According to DFT-r2SCAN, the neutral point defect Asᵢ in NaBeAs [No. 194] (54-atom supercell) has a largest shift of a host atom of 1.177 Å. According to DFT-r2SCAN, a neutral Sn interstitial in Y3Pt12Sn [P4/mmm] (32-atom cell) has a largest shift of a host atom of 1.008 Å.